Calculated properties

RPBE ΔSCF on r²SCAN+rVV10 geometries gives a C atom (in C2H5; bonded to 2 H and C, and to 3 Co of the surface) of reacted EtI (split into C2H5 (on Co) and I (on Co)) on clean Co(0001) surface (adsorbed at an areal density of 1.19/nm²) (remark: not checked against measurements; other products may be lower) a core-level C 1s binding-energy shift (relative to C bonded to 2 H, C and I in gaseous EtI, after adding the adsorbate-free surface's work function) of -2.49 eV.
r²SCAN+rVV10 predicts that a 5-layer stack of WSe2 in AbA BcB CaC AcA BaB stacking (sites labeled bottom to top, uppercase for anions and lowercase for cations) has an a (fixed at the monolayer value) of 3.303 Å.
r²SCAN+rVV10 predicts that a C atom (bonded to O and Co, and to 2 Ru and Al of the surface; one of 2 alike) of intact adsorbed CoCp(CO)2 on pristine RuAl (110) facet (adsorbed at an areal density of 1.00/nm²) has a bond distance R(C–O) of 1.24 Å, a bond distance R(C–Co) of 1.98 Å, a d_min(C_ads–Ru_surf) of 1.97 Å, a d_max(C–Ru) to the surface of 2.27 Å, an adsorbate–surface C–Al bond length of 2.26 Å and a z coordinate relative to the highest non-hydrogen atom of the slab without adsorbate of 1.5 Å.
PBEsol on HSE06 geometries gives a Si dangling bond (backed by three C) with added F (charge 0; 0.2 Å into the 4H-SiC from the interface; nearest its centre are F at 0.8 Å, Si at 0.8 Å and C at 2.2 Å) in a stack of SiO2 on 4H-SiC(11-20) (remark: atoms' shifts narrowly missed their lab check; one small model of the interface) a defect-induced initial-state Si 2p core-level shift for one atom 0.8 Å from the defect center of 0.62 eV, a defect-induced C 1s core-level binding energy shift (initial-state approximation, mean of 2 atoms at 2.2 Å from the defect centre, lower-valued of 2 groups there) of 0.01 eV, a defect-induced C 1s core-level binding energy shift (initial-state approximation, single atom at 2.2 Å from the defect centre, higher-valued of 2 groups there) of 0.09 eV, a defect-induced initial-state O 1s core-level shift for one atom 2.4 Å from the defect center of -0.04 eV, a defect-induced initial-state Si 2p core-level shift for one atom 2.8 Å from the defect center of 0.02 eV and a defect-induced Si 2p BE shift without final-state effects (mean of 2 atoms 3.0 Å from the defect center) of 0.03 eV.
r2SCAN gives an In atom (bonded to 5 O; 3.56 Å from the defect) at an O vacancy holding two H (charge +2; as one H on metal and a hydroxyl; the missing O was bonded to 1 In and 3 Zn; nearest metals Zn at 1.7 Å, Zn at 2.2 Å, Zn at 2.2 Å, In at 2.5 Å and Zn at 3.0 Å) in amorphous In-Ga-Zn-O (In:Ga:Zn = 2:1:3) (remark: not checked against measurements; a learned potential made the glass; without the cell's charged background, about 0.2 eV higher per unit of positive charge; with the core hole its sign may differ) an initial-state In 1s core-level binding energy shift relative to the In average in the defect-free film of -0.17 eV and an In 1s binding energy shift in the initial-state approximation, relative to the same atom without the defect of 0.05 eV.
r²SCAN + T-matrix and Boltzmann transport predicts that Hf at the Si position (Hf_{Si}) in zinc-blende Ge0.5Si0.5 [F-43m] (ordered approximant, 1×10²⁶ neutral defects/m³) (remark: this method missed its lab check; the real, disordered material conducts heat much less well) has an average phonon-defect scattering rate at 0.5 THz due to force-constant changes only of 0.058 ns⁻¹, an average phonon-defect scattering rate at 1 THz due to force-constant changes only of 1.1 ns⁻¹, an average phonon-defect scattering rate at 1.5 THz due to force-constant changes only of 7.9 ns⁻¹, an average phonon-defect scattering rate at 2 THz due to force-constant changes only of 54 ns⁻¹, an average phonon-defect scattering rate at 3 THz due to force-constant changes only of 140 ns⁻¹ and an average phonon-defect scattering rate at 4 THz due to force-constant changes only of 78 ns⁻¹.
PBEsol gives vacancy-compensated Gd-doped ZrO2 in the antipolar Pbca structure, 6.25% Gd on cation sites, 1.56% V_O on O sites (polar-phase (001) in-plane lattice, ε∥ = -3%, this phase in its lowest-energy epitaxial orientation, single quasirandom Zr30Gd2O63 supercell) (remark: not checked against measurements; 4f levels left out) a theoretical band gap (counting any defect levels) of 3.42 eV.
transition-state theory on HSE06-D3(BJ)//r²SCAN+rVV10 gives the reaction Hf(NEtMe)4 → HfC12H32N4* (in which the surface's N-Si bond parts; Hf(NEtMe)4 = tetrakis(ethylmethylamido)hafnium) on amorphous Si3N4 with 4.3 NH2 and 4.3 NH per nm² (2.33 nm² cell, gas at 10 Pa) (remark: r2SCAN+rVV10 missed its lab check on sticking probabilities; its edge-sharing tetrahedra may be unusually reactive; one patch of a glass that a learned potential made; other bonds change too; the slab has a lower form; with estimated vibrations) a common logarithm of the forward reaction rate coefficient (per second, from the adsorbed state) at 250 °C of -1.3.
r²SCAN ΔSCF predicts that an O atom (neighbours Ga at 1.86 Å (which has 5 O), Zn at 1.94 Å (4 O), In at 2.13 Å (5 O); 2.62 Å from the defect) at an O vacancy (charge 0; the missing O was bonded to 2 Ga and 1 Zn; nearest metals Zn at 1.6 Å, Ga at 1.8 Å, Ga at 1.8 Å, Zn at 3.2 Å and In at 3.4 Å) in a-InGaZnO4 model prepared by cooling at 270 K/ps (remark: not checked against measurements; a learned potential made the glass) has an O 1s XPS binding energy shift vs. the mean over O atoms in the defect-free film of 0.05 eV.
r²SCAN on r²SCAN+rVV10 geometries predicts that a surface Co atom (bonded to 7 Si, and to Ti of the adsorbate; 0.4 Å below the adsorbate-free surface's top heavy atom) beside intact adsorbed TiCl4 on uncovered (111) face of CoSi2 with a terminal silicon–cobalt–silicon trilayer (adsorbed at an areal density of 0.91/nm²) (remark: at best metastable, as a reacted form is lower) has a net Bader charge of the cobalt atom in the ground state of -1.19 e and a final-state partial charge on Co from Bader analysis, including the charge of the core hole of -0.91 e.
optB88-vdW//r²SCAN+rVV10 gives bis(ethylcyclopentadienyl)ruthenium adsorbed on a full inhibitor layer of pyrrole (bound by pyrrole → C4H4N* + ½ H2; 3.9 per nm²), less one molecule per cell, on TiN(100) (clean surface) (in-plane cell area 1.78 nm²) (remark: not checked against measurements; the adsorbed precursor has a lower state, perhaps behind a barrier; the inhibitors move aside, over an unknown barrier) an energy of molecular adsorption, with negative values meaning bound of -1.32 eV.
PBE0-D3(BJ)/SMD//B3LYP-D4 gives the aqueous H2O2 + Si(OH)3(OGe(OH)3) reaction that gives Ge(OH)3(OOH) + Si(OH)4 (solutes in molecular (undissociated) form, 1 M in pure water, implicit solvation only) (remark: checked against only a few measurements) a Gibbs free energy of reaction at 25 °C of 17.9 kJ/mol.
r2SCAN predicts that an O atom (bonded to 1 In, 1 Ga and 2 Zn; 2.94 Å from the defect) at an O vacancy (charge 0; the missing O was bonded to 2 In, 1 Ga and 1 Zn; nearest metals Zn at 1.5 Å, In at 1.9 Å, Ga at 2.5 Å, In at 2.6 Å and Zn at 3.1 Å) in amorphous In-Ga-Zn-O (In:Ga:Zn = 2:1:2) (remark: such values missed their lab check; a learned potential made the glass) has a ¹⁷O quadrupole coupling C_Q (eQV_zz/h) of -1.46 MHz and an EFG asymmetry parameter η of 0.38.
r²SCAN-D4//ωB97X-D3(BJ) gives the gas-phase dissociative ionization e⁻ + PMe2(NCO) → PMe2 + NCO⁺ + 2 e⁻ (remark: not checked against measurements) a thermodynamic threshold (T = 0 K) of 15.43 eV.
PBEsol gives interstitial Li in C [Fd-3m] (charge -1) (remark: from a small supercell, whose images affect the defect strongly) a lithium–carbon separation for the 6th to 7th closest neighbouring carbon atoms of 1.82 Å, a k_stretch(Li–C) for the 6th–7th nearest C of 7.3 eV/Å², a lithium–carbon separation for the 8th to 9th closest neighbouring carbon atoms of 1.88 Å, a k_stretch(Li–C) for the 8th–9th nearest C of 4.9 eV/Å², a Li–C distance (10th nearest C atom) of 2.04 Å and a bond-stretching force constant k between Li and its 10th closest C atom of 2.0 eV/Å².
harmonic transition-state theory on r²SCAN+rVV10//rev-vdW-DF2 predicts that dissociation of adsorbed CH3N(CH3)CHCHN(CH3)CH3 into adsorbed CH3N(CH2)CHCHN(CH3)CH3 and an adsorbed H atom on Ni-terminated δ-Ni2Si(100) (axes b < a < c) (remark: the same calculation in rev-vdW-DF2 missed its lab check on barriers) has a log10 of the forward rate constant in s⁻¹ at 200 °C of 6.8, a log10 of the forward rate constant in s⁻¹ at 300 °C of 8.0, a log10 of the forward rate constant in s⁻¹ at 400 °C of 8.8, a log10 of the reverse reaction rate per site in s⁻¹ at unit coverages and 300 °C of 7.5 and a log10 of the probability of reaction per surface impingement from the gas at 300 °C of 0.0.
r²SCAN+rVV10//rev-vdW-DF2 predicts that C15 HfZn2 (remark: only collinear orders in a small cell were searched) has a net magnetic moment per f.u. of 1.04 Bohr magnetons and a maximum local magnetic moment of 0.88 Bohr magnetons.
ωB97M-V/C-PCM//B3LYP-D4 gives the aqueous oxidation of the Si-C bond of Si(OH)3-CH2SiH3 (a cluster model of SiC or SiCO) by peracetic acid (3 further explicit waters, etchant at 1 mol/L, multistep oxidation) (remark: this method missed its lab check; probably too high, as this functional overestimates saddles with a long O-O bond) an activation free energy at 25 °C (largest rise from the reactants or any earlier minimum) of 165.5 kJ/mol and a log10 of the per-bond transition state theory rate in s⁻¹ at 25 °C in 1 M etchant of -16.2.
HSE06 on r²SCAN+rVV10 geometries predicts that zinc blende ZnO with Ti on 2.08% of the cation sites and compensating vacancies on 2.08% of the cation sites (stress-free, one quasi-random Zn46TiO48 cell) (remark: not checked against measurements) has an E − Ewz of 25.0 meV per formula unit.
r²SCAN+rVV10 predicts that initially bare rutile TiO2(110), after adsorbing 5.2 HBr per nm² (1.15 nm² cell) (remark: from a provisional projection; sensitive to the slab's thickness) has an average H–O ICOHP of added H bonded to 1 O of -9.06 eV and a mean hydrogen–oxygen bond order (ICOBI) for added hydrogen bound to 1 O of 0.73.
rev-vdW-DF2 on r²SCAN+rVV10 geometries predicts that the reaction P-O + NH3 → P-NH2 + H-O of one molecule with one P-O bond in PSG with a 1:8 P:Si atomic ratio (modeled as Si32P4O74) (one representative bond, r = 1.56 Å, attacked atom P (neighbors O ×4), leaving atom O (neighbors P ×1, Si ×1, bond angle 143°)) (remark: barely checked against measurements; the glass is a bond-switching model; probably about 0.2 eV too low, to judge by coupled cluster on molecules; the highest of 2 saddles; the H passes by way of another atom; a higher saddle may lie on the way) has a TS energy (relative to the isolated molecule and bare glass) of 1.41 eV.
ωB97X-D3(BJ) predicts that gaseous GaCl(NH3)⁻ (doublet, in loosely held pieces, anion of: amminechlorogallium) (remark: the ion is at best metastable) has a Ga–Cl separation of 2.395 Å and a Ga–N separation of 3.267 Å.
LAK + defect scattering theory gives Nb at the Cu position (Nb_{Cu}) in CuAl2 [I4/mcm] (remark: not checked against measurements) a direction-averaged residual resistivity per atomic percent in the dilute limit of 20.4 μΩ cm per at.%.
r²SCAN+rVV10 on rescaled rev-vdW-DF2 geometries gives a single Mo_Sc defect 4.8 Å beneath the Sc-terminated ScSi(010) surface (axes c < a < b) (remark: the same calculation in rev-vdW-DF2 missed its lab check on pure metals; run without spin, though it may be magnetic) a reaction energy ΔE for host + Mo(s) → Mo-substituted host + Sc(s) of 1.67 eV.